Computed values

We ran DFT-r2SCAN on Sr-substituted polar orthorhombic Hf0.5Zr0.5O2 with Sr on 3.12% of cation sites and 1.56% of the O sites vacant to compensate it ((111) film at 0% biaxial strain, one quasi-random Zr16Hf15SrO63 cell, uniform polarization reversal through the tetragonal structure) (remark: the same calculation in r2SCAN+rVV10 missed its lab check; real films switch at far lower fields) and found that its homogeneous-switching coercive field from the path's steepest slope, forward is 11.3 MV/cm and its ideal coercive field from the steepest point of the switching energy profile, backward is 9.4 MV/cm.

When polar orthorhombic (Pca21) HfO2 with Gd on 12.5% of the cation sites and compensating vacancies on 3.12% of the O sites ((001) film at -2% biaxial strain, one quasi-random Hf28Gd4O62 cell, uniform polarization reversal with oxygen crossing the cation planes, through Pbcm) is calculated with DFT-r2SCAN (remark: the same calculation in r2SCAN+rVV10 missed its lab check; real films switch at far lower fields), the homogeneous-switching coercive field from the path's steepest slope, forward is 22.2 MV/cm and the ideal coercive field from the steepest point of the switching energy profile, backward is 17.3 MV/cm.

We ran r²SCAN+rVV10 on Gd-substituted polar orthorhombic HfO2 with Gd on 6.25% of cation sites and 1.56% of the O sites vacant to compensate it ((001) film at -2% biaxial strain, one quasi-random Hf30Gd2O63 cell, uniform polarization reversal with the polar and spacer layers swapping roles) (remark: this method missed its lab check; real films switch at far lower fields) and found that its homogeneous-switching coercive field from the path's steepest slope, forward is 15.2 MV/cm and its ideal coercive field from the steepest point of the switching energy profile, backward is 10.5 MV/cm.

When wurtzite ZnO with Li on 16.7% of the cation sites and Sc on 16.7% of the cation sites (stress-free, one quasi-random Zn32Li8Sc8O48 cell, uniform polarization reversal through the layered hexagonal structure) is calculated with DFT-r2SCAN (remark: the same calculation in r2SCAN+rVV10 missed its lab check; real films switch at far lower fields), the homogeneous-switching coercive field from the path's steepest slope, forward is 6.1 MV/cm and the ideal coercive field from the steepest point of the switching energy profile, backward is 4.9 MV/cm.

We ran r²SCAN+rVV10 on polar orthorhombic (Pca21) Hf0.5Zr0.5O2 with Si on 3.12% of the cation sites and Ce on 3.12% of the cation sites (stress-free, one quasi-random Hf15Zr15SiCeO64 cell, uniform polarization reversal with the polar and spacer layers swapping roles) (remark: this method missed its lab check; another path to the same state is lower; real films switch at far lower fields) and found that its homogeneous-switching coercive field from the path's steepest slope, forward is 12.9 MV/cm and its ideal coercive field from the steepest point of the switching energy profile, backward is 14.1 MV/cm.

When polar orthorhombic Hf0.5Zr0.5O2 (space group Pca2₁) ((011) film at +3% biaxial strain, one quasi-random Hf16Zr16O64 cell, uniform polarization reversal through the tetragonal structure) is calculated with r²SCAN+rVV10 (remark: this method missed its lab check; the tetragonal structure is distorted; real films switch at far lower fields), the homogeneous-switching coercive field from the path's steepest slope, forward is 10.5 MV/cm and the ideal coercive field from the steepest point of the switching energy profile, backward is 19.9 MV/cm.

We ran DFT-r2SCAN on polar orthorhombic (Pca21) Hf0.5Zr0.5O2 with Mg on 3.12% of the cation sites and W on 3.12% of the cation sites (stress-free, one quasi-random Hf15Zr15MgWO64 cell, uniform polarization reversal through the tetragonal structure) (remark: the same calculation in r2SCAN+rVV10 missed its lab check; the tetragonal structure is no minimum here, so the path may pass by others; real films switch at far lower fields) and found that its homogeneous-switching coercive field from the path's steepest slope, forward is 11.4 MV/cm and its ideal coercive field from the steepest point of the switching energy profile, backward is 11.1 MV/cm.

When sodium- and boron-codoped wurtzite ZnO, with 4.17% and 4.17% of cation sites occupied, respectively (stress-free, one quasi-random Zn44Na2B2O48 cell, uniform polarization reversal through the layered hexagonal structure) is calculated with DFT-r2SCAN (remark: the same calculation in r2SCAN+rVV10 missed its lab check; real films switch at far lower fields), the homogeneous-switching coercive field from the path's steepest slope, forward is 23.0 MV/cm and the ideal coercive field from the steepest point of the switching energy profile, backward is 22.4 MV/cm.

We ran r²SCAN+rVV10 on Pr-substituted polar orthorhombic HfO2 with Pr on 6.25% of cation sites and 1.56% of the O sites vacant to compensate it (stress-free, one quasi-random Hf30Pr2O63 cell, uniform polarization reversal with oxygen crossing the cation planes, through Pbcm) (remark: this method missed its lab check; real films switch at far lower fields) and found that its homogeneous-switching coercive field from the path's steepest slope, forward is 18.2 MV/cm and its ideal coercive field from the steepest point of the switching energy profile, backward is 17.6 MV/cm.

We ran DFT-r2SCAN on Ca-substituted polar orthorhombic Hf0.5Zr0.5O2 with Ca on 6.25% of cation sites and 3.12% of the O sites vacant to compensate it ((001) film at 0% biaxial strain, one quasi-random Hf15Zr15Ca2O62 cell, uniform polarization reversal with oxygen crossing the cation planes, through Pbcm) (remark: the same calculation in r2SCAN+rVV10 missed its lab check; real films switch at far lower fields) and found that its homogeneous-switching coercive field from the path's steepest slope, forward is 18.7 MV/cm and its ideal coercive field from the steepest point of the switching energy profile, backward is 18.8 MV/cm.

When sodium- and gallium-codoped wurtzite ZnO, with 16.7% and 16.7% of cation sites occupied, respectively (stress-free, one quasi-random Zn32Na8Ga8O48 cell, uniform polarization reversal through the layered hexagonal structure) is calculated with r²SCAN+rVV10 (remark: this method missed its lab check; real films switch at far lower fields), the homogeneous-switching coercive field from the path's steepest slope, forward is 13.5 MV/cm and the ideal coercive field from the steepest point of the switching energy profile, backward is 13.7 MV/cm.

We ran DFT (LDA) on magnesium- and zirconium-codoped wurtzite GaN, with 16.7% and 16.7% of cation sites occupied, respectively ((0001) film at +2% biaxial strain, one quasi-random Ga32Mg8Zr8N48 cell, uniform polarization reversal through the layered hexagonal structure) (remark: the same calculation in r2SCAN+rVV10 missed its lab check; real films switch at far lower fields) and found that its homogeneous-switching coercive field from the path's steepest slope, forward is 20.3 MV/cm and its ideal coercive field from the steepest point of the switching energy profile, backward is 20.3 MV/cm.

We ran DFT (LDA) on Sc-substituted polar orthorhombic HfO2 with Sc on 12.5% of cation sites and 3.12% of the O sites vacant to compensate it ((001) film at 0% biaxial strain, one quasi-random Hf28Sc4O62 cell, uniform polarization reversal with the polar and spacer layers swapping roles) (remark: the same calculation in r2SCAN+rVV10 missed its lab check; real films switch at far lower fields) and found that its homogeneous-switching coercive field from the path's steepest slope, forward is 10.6 MV/cm and its ideal coercive field from the steepest point of the switching energy profile, backward is 12.5 MV/cm.

We ran r²SCAN+rVV10 on lithium- and aluminum-codoped wurtzite ZnO, with 25% and 25% of cation sites occupied, respectively (stress-free, one quasi-random Zn24Li12Al12O48 cell, uniform polarization reversal through the layered hexagonal structure) (remark: this method missed its lab check; real films switch at far lower fields) and found that its homogeneous-switching coercive field from the path's steepest slope, forward is 15.3 MV/cm and its ideal coercive field from the steepest point of the switching energy profile, backward is 16.2 MV/cm.

When Sn-alloyed polar Pca2₁ HfO2 with Sn on 6.25% of cation sites ((111) film at +2% biaxial strain, one quasi-random Hf30Sn2O64 cell, uniform polarization reversal with the polar and spacer layers swapping roles) is calculated with DFT-r2SCAN (remark: the same calculation in r2SCAN+rVV10 missed its lab check; real films switch at far lower fields), the homogeneous-switching coercive field from the path's steepest slope, forward is 7.8 MV/cm and the ideal coercive field from the steepest point of the switching energy profile, backward is 7.8 MV/cm.

When polar orthorhombic (Pca21) ZrO2 with Ba on 6.25% of the cation sites and W on 6.25% of the cation sites (stress-free, one quasi-random Zr28Ba2W2O64 cell, uniform polarization reversal through the tetragonal structure) is calculated with DFT (LDA) (remark: the same calculation in r2SCAN+rVV10 missed its lab check; probably an upper bound; the tetragonal structure is distorted; real films switch at far lower fields), the homogeneous-switching coercive field from the path's steepest slope, forward is 11.1 MV/cm and the ideal coercive field from the steepest point of the switching energy profile, backward is 9.1 MV/cm.

We ran r²SCAN+rVV10 on lithium- and tantalum-codoped wurtzite AlN, with 12.5% and 12.5% of cation sites occupied, respectively (stress-free, one quasi-random Al36Li6Ta6N48 cell, uniform polarization reversal through the layered hexagonal structure) (remark: this method missed its lab check; real films switch at far lower fields) and found that its homogeneous-switching coercive field from the path's steepest slope, forward is 11.5 MV/cm and its ideal coercive field from the steepest point of the switching energy profile, backward is 19.4 MV/cm.

When polar orthorhombic (Pca21) Hf0.5Zr0.5O2 with Ga on 12.5% of the cation sites and compensating vacancies on 3.12% of the O sites ((001) film at 0% biaxial strain, one quasi-random Hf14Zr14Ga4O62 cell, uniform polarization reversal with oxygen crossing the cation planes, through Pbcm) is calculated with DFT (LDA) (remark: the same calculation in r2SCAN+rVV10 missed its lab check; includes an atom's hop to another site; real films switch at far lower fields), the homogeneous-switching coercive field from the path's steepest slope, forward is 17.1 MV/cm and the ideal coercive field from the steepest point of the switching energy profile, backward is 13.7 MV/cm.

We ran DFT-r2SCAN on polar orthorhombic (Pca21) ZrO2 ((101) film at +1% biaxial strain, uniform polarization reversal with the polar and spacer layers swapping roles) (remark: the same calculation in r2SCAN+rVV10 missed its lab check; another path to the same state is lower; real films switch at far lower fields) and found that its homogeneous-switching coercive field from the path's steepest slope, forward is 12.9 MV/cm and its ideal coercive field from the steepest point of the switching energy profile, backward is 12.9 MV/cm.

We ran DFT-PBEsol on beryllium- and titanium-codoped wurtzite AlN, with 25% and 25% of cation sites occupied, respectively (stress-free, one quasi-random Al24Be12Ti12N48 cell, uniform polarization reversal through the layered hexagonal structure) (remark: the same calculation in r2SCAN+rVV10 missed its lab check; real films switch at far lower fields) and found that its homogeneous-switching coercive field from the path's steepest slope, forward is 8.8 MV/cm and its ideal coercive field from the steepest point of the switching energy profile, backward is 7.3 MV/cm.

When polar orthorhombic (Pca21) HfO2 with Al on 12.5% of the cation sites and Mo on 6.25% of the cation sites (stress-free, one quasi-random Hf26Al4Mo2O64 cell, uniform polarization reversal with the polar and spacer layers swapping roles) is calculated with r²SCAN+rVV10 (remark: this method missed its lab check; real films switch at far lower fields), the homogeneous-switching coercive field from the path's steepest slope, forward is 6.8 MV/cm and the ideal coercive field from the steepest point of the switching energy profile, backward is 10.5 MV/cm.

When polar orthorhombic (Pca21) ZrO2 with V on 6.25% of the cation sites and N on 3.12% of the anion sites (stress-free, one quasi-random Zr30V2O62N2 cell, uniform polarization reversal with oxygen crossing the cation planes, through Pbcm) is calculated with DFT (LDA) (remark: the same calculation in r2SCAN+rVV10 missed its lab check; real films switch at far lower fields), the homogeneous-switching coercive field from the path's steepest slope, forward is 14.0 MV/cm and the ideal coercive field from the steepest point of the switching energy profile, backward is 13.9 MV/cm.

When polar orthorhombic (Pca21) HfO2 with La on 6.25% of the cation sites and compensating vacancies on 1.56% of the O sites, with the dopants filling adjacent cation planes in turn, normal to the polar phase's b axis (stress-free, Hf30La2O63 cell, uniform polarization reversal with oxygen crossing the cation planes, through Pbcm) is calculated with DFT (LDA) (remark: the same calculation in r2SCAN+rVV10 missed its lab check; real films switch at far lower fields), the homogeneous-switching coercive field from the path's steepest slope, forward is 20.3 MV/cm and the ideal coercive field from the steepest point of the switching energy profile, backward is 18.8 MV/cm.

When polar orthorhombic (Pca21) ZrO2 with C on 1.56% of the anion sites and compensating vacancies on 1.56% of the O sites (stress-free, Zr32CO62 cell, uniform polarization reversal through the tetragonal structure) is calculated with DFT (LDA) (remark: the same calculation in r2SCAN+rVV10 missed its lab check; real films switch at far lower fields), the homogeneous-switching coercive field from the path's steepest slope, forward is 7.3 MV/cm and the ideal coercive field from the steepest point of the switching energy profile, backward is 7.3 MV/cm.

When AlN (wurtzite, overall cation-site occupancy: Mg 12.5%, Zr 12.5%, dopants in full columns along c) (stress-free, Al36Mg6Zr6N48 cell, uniform polarization reversal through the layered hexagonal structure) is calculated with r²SCAN+rVV10 (remark: this method missed its lab check; real films switch at far lower fields), the homogeneous-switching coercive field from the path's steepest slope, forward is 21.8 MV/cm and the ideal coercive field from the steepest point of the switching energy profile, backward is 21.2 MV/cm.

When polar orthorhombic (Pca21) ZrO2 with In on 6.25% of the cation sites and compensating vacancies on 1.56% of the O sites ((001) film at 0% biaxial strain, one quasi-random Zr30In2O63 cell, uniform polarization reversal through the tetragonal structure) is calculated with DFT-r2SCAN (remark: the same calculation in r2SCAN+rVV10 missed its lab check; real films switch at far lower fields), the homogeneous-switching coercive field from the path's steepest slope, forward is 7.8 MV/cm and the ideal coercive field from the steepest point of the switching energy profile, backward is 8.7 MV/cm.

We ran DFT (LDA) on wurtzite-type Zn0.67Mg0.33O substituted with lithium on 8.33% of the cation sites and compensating oxygen vacancies on 4.17% of the oxygen sites (stress-free, one quasi-random Zn28Mg16Li4O46 cell, uniform polarization reversal through the layered hexagonal structure) (remark: the same calculation in r2SCAN+rVV10 missed its lab check; real films switch at far lower fields) and found that its homogeneous-switching coercive field from the path's steepest slope, forward is 10.6 MV/cm and its ideal coercive field from the steepest point of the switching energy profile, backward is 8.5 MV/cm.

We ran DFT (LDA) on lithium- and aluminum-codoped wurtzite ZnO, with 4.17% and 4.17% of cation sites occupied, respectively (stress-free, one quasi-random Zn44Li2Al2O48 cell, uniform polarization reversal through the layered hexagonal structure) (remark: the same calculation in r2SCAN+rVV10 missed its lab check; real films switch at far lower fields) and found that its homogeneous-switching coercive field from the path's steepest slope, forward is 19.4 MV/cm and its ideal coercive field from the steepest point of the switching energy profile, backward is 18.9 MV/cm.

We ran DFT-PBEsol on polar orthorhombic (Pca21) HfO2 with N on 3.12% of the anion sites and compensating vacancies on 1.56% of the O sites ((001) film at -2% biaxial strain, Hf32O61N2 cell, uniform polarization reversal with the polar and spacer layers swapping roles) (remark: the same calculation in r2SCAN+rVV10 missed its lab check; real films switch at far lower fields) and found that its homogeneous-switching coercive field from the path's steepest slope, forward is 16.5 MV/cm and its ideal coercive field from the steepest point of the switching energy profile, backward is 11.8 MV/cm.

We ran DFT-PBEsol on wurtzite AlN with Ca on 16.7% of the cation sites and Zr on 16.7% of the cation sites ((0001) film at +2% biaxial strain, one quasi-random Al32Ca8Zr8N48 cell, uniform polarization reversal through the layered hexagonal structure) (remark: the same calculation in r2SCAN+rVV10 missed its lab check; real films switch at far lower fields) and found that its homogeneous-switching coercive field from the path's steepest slope, forward is 17.1 MV/cm and its ideal coercive field from the steepest point of the switching energy profile, backward is 17.2 MV/cm.

We ran DFT-PBEsol on Ti-alloyed polar Pca2₁ Hf0.5Zr0.5O2 with Ti on 12.5% of cation sites ((111) film at 0% biaxial strain, one quasi-random Hf14Zr14Ti4O64 cell, uniform polarization reversal with the polar and spacer layers swapping roles) (remark: the same calculation in r2SCAN+rVV10 missed its lab check; another path to the same state is lower; real films switch at far lower fields) and found that its homogeneous-switching coercive field from the path's steepest slope, forward is 9.0 MV/cm and its ideal coercive field from the steepest point of the switching energy profile, backward is 9.7 MV/cm.

We ran DFT-r2SCAN on magnesium- and hafnium-codoped wurtzite GaN, with 8.33% and 8.33% of cation sites occupied, respectively ((0001) film at -2% biaxial strain, one quasi-random Ga40Mg4Hf4N48 cell, uniform polarization reversal through the layered hexagonal structure) (remark: the same calculation in r2SCAN+rVV10 missed its lab check; real films switch at far lower fields) and found that its homogeneous-switching coercive field from the path's steepest slope, forward is 42.4 MV/cm and its ideal coercive field from the steepest point of the switching energy profile, backward is 42.3 MV/cm.